When Cu_ad on the Al-terminated (110) surface of CuAl (C2/m) (ideally cleaved surface, lowest-energy termination, cell angle β = 125°) is calculated with RPBE (remark: the same calculation in r2SCAN missed its lab check on pure metals' adatoms; its lowest form is Cu on Al's site plus Al adatom; this ideal face wouldn't be stable in equilibrium), the migration barrier parallel to [1-10] is 0.60 eV, the activation energy for diffusion along [1-10] (formation + migration), stoichiometric crystal at 300 °C is 0.84 eV and the saddle-point energy for hopping along [1-10], referenced to the unreconstructed defect is 0.54 eV.
We ran DD-r2SCAN + one-dimensional multiphonon theory with HSE06 coupling on substitutional B on the Si site paired with the C vacancy in 4H-silicon carbide in P6_3mc (C on h and Si on k, m = 0 μB at charge +1, m = 1 μB at charge 0, q = +1 in a metastable configuration) (remark: from an extrapolated curve; other routes probably dominate; such values missed their lab check badly, and real capture can be far faster) and found that its electron trapping cross-section at 300 K, direct multiphonon mechanism, trap charge +1 before capture is 1.3e-16 cm².
When Si-N bond scission by aqueous HF in Si(OH)3-NH2 (a model cluster for Si3N4) (3 additional explicit H₂O, etchant at 1 mol L⁻¹, associative reaction path) is calculated with DLPNO-CCSD(T)/CBS//B3LYP-D4 plus ωB97M-V/SMD solvation (remark: this method missed its lab check; the change with temperature is unreliable; ωB97M-V's Si-N barriers are far below those from measured etch rates), the log10 of the reaction rate per bond in 1/s from the Eyring equation at 80 °C with 1 M etchant is 9.2.
When an adatom of Se on free-standing monolayer WSe2 (2H) under 4% biaxial tension is calculated with rev-vdW-DF2, the stable charge state at midgap Fermi level is 0.00 e.
When an In atom (bonded to 6 O; 3.75 Å from the defect) at an O vacancy (charge +2; the missing O was bonded to 1 In and 3 Zn; nearest metals Zn at 1.9 Å, Zn at 2.1 Å, In at 2.2 Å, Zn at 2.5 Å and Zn at 3.6 Å) in amorphous In-Ga-Zn oxide (In:Ga:Zn = 1:1:4) is calculated with DFT (r2SCAN) (remark: not checked against measurements; a learned potential made the glass; without the cell's charged background, about 0.2 eV higher per unit of positive charge; with the core hole its sign may differ), the initial-state chemical shift of the In 1s binding energy from its mean in the defect-free film is -0.05 eV and the initial-state In 1s core-level binding energy shift relative to the same atom in the defect-free structure is 0.25 eV.
When an O atom (bonded to 3 In; 3.32 Å from the defect) at an O vacancy (charge +2; the missing O was bonded to 4 In; nearest metals In at 2.2 Å, In at 2.3 Å, In at 2.3 Å, In at 2.7 Å and In at 3.6 Å) in amorphous In2O3 is calculated with DFT (r2SCAN) (remark: not checked against measurements; a learned potential made the glass; includes a lasting rearrangement of the glass; without the cell's charged background, about 0.2 eV higher per unit of positive charge; with the core hole its sign may differ), the initial-state chemical shift of the O 1s binding energy from its mean in the defect-free film is -0.01 eV and the initial-state O 1s core-level binding energy shift relative to the same atom in the defect-free structure is -0.13 eV.
We ran DFT (r2SCAN) on substitutional La on the Hf site paired with the O vacancy in monoclinic hafnium oxide (3-coordinate O site, mean O–Hf bond length 2.08 Å, spin-only moments 0 μB (charge -1) and 1 μB (charge -2)) (remark: one charge would lose its carrier to a band; such energies were too low in their lab check) and found that its vertical electron photoionization energy of the defect in charge state -2 is 0.70 eV.
We ran DFT (r2SCAN) on an In atom (bonded to 5 O and 1 H; to 6 O without the defect; 2.26 Å from the defect) at an O vacancy holding two H (charge +2; as one H on metal and a hydroxyl; the missing O was bonded to 4 In; nearest metals In at 2.0 Å, In at 2.3 Å, In at 2.4 Å, In at 2.7 Å and In at 3.6 Å) in non-crystalline In–Ga–Zn oxide with [In]:[Ga]:[Zn] = 2:1:1 (remark: not checked against measurements; a learned potential made the glass; without the cell's charged background, about 0.2 eV higher per unit of positive charge; with the core hole its sign may differ) and found that its initial-state chemical shift of the In 1s binding energy from its mean in the defect-free film is 0.57 eV and its initial-state In 1s core-level binding energy shift relative to the same atom in the defect-free structure is 0.40 eV.
When the reaction O-H* + O-GaMe2* → (O)2GaMe* + CH4 (later ligand exchange; following O-H* + GaMe3 → O-GaMe2* + CH4; the grafted Ga is bonded to two O of the surface) on OH-terminated amorphous InGaZnO4 (6.9 OH/nm²) (1.16 nm² simulation cell) is calculated with transition-state theory on ωB97M-V//r2SCAN+rVV10 (remark: r2SCAN+rVV10 missed its lab check on barriers; one patch of a glass that a learned potential made; other bonds change too), the log10(k/s⁻¹) at 100 °C is -5.2, the log10(k/s⁻¹) at 200 °C is -1.4, the log10(k/s⁻¹) at 300 °C is 1.1 and the log10(k/s⁻¹) at 400 °C is 2.8.
When one Ne atom in a-SiO2 (site of lowest insertion energy in one supercell, nearest atom of the unperturbed glass 3.07 Å from its center, tightest contact Ne–O 3.09 Å) is calculated with r2SCAN on r2SCAN+rVV10 geometries (remark: not checked against measurements; a learned potential made the glass), the solution energy (relative to the free gas, negative if bound) is -0.07 eV.
When O2 on TiN(111) capped by 1 ML O in the N lattice sites of the next layer (non-dissociative adsorption, θ = 1.08 nm⁻²) is calculated with vdW-DF2 (remark: not checked against measurements; an idealized termination; at best metastable, as a reacted form is lower in r2SCAN+rVV10; a bond of the surface opens), the energy of adsorption, negative when adsorption is favorable is -3.04 eV.
When HF2⁻-mediated Si–N bond breaking in the SiH(OH)2-NHSiH3 cluster model of silicon nitride in water (3 additional explicit H₂O, etchant at 1 mol L⁻¹, associative reaction path) is calculated with r2SCAN-D4/SMD//B3LYP-D4 (remark: this method missed its lab check; in ωB97M-V/SMD it lies below a neighboring minimum, so is no barrier from that side), the Gibbs energy ΔG of the Si–N bond-breaking transition state TS3 at 25 °C referenced to infinitely separated reactants is -19.8 kJ/mol.